crystal & case & theory & remark & mean length of the stretching bonds [Å] \\
\hline
otherwise H-terminated Si(110) & band of the Si-H stretch of SiH bonded to three Si (3 modes per cell) at the reacting site before the step SiH2Cl* → SiH* + HCl(g) (at two bonded surface atoms (Si-SiH2Cl and Si-H)), cell area 1.3 nm² & rev-vdW-DF2 & - & 1.506 \\
OH-terminated amorphous SiO2 (4.1 OH nm⁻²) & band of the O-H stretch of OH bonded to Si (2 modes per cell) at the reacting site before the step O-H* + Si2Cl6 → O-Si(SiCl3)Cl2* + HCl (SiCl3 = trichlorosilyl), cell area 1.5 nm² & rev-vdW-DF2 & one small patch, and a learned potential made the glass & 0.970 \\